C on Hf's site near the interface of amorphous HfO2 on amorphous SiO2, 0.1 Å into the amorphous SiO2 from interface 2, at a site bonded to 7 O by hybrid DFT (HSE06) (remark: one site in one model; this method missed its lab check) -> isotropic Hf-177 hyperfine coupling of the atom with the most spin (charge state -1) 65.6 MHz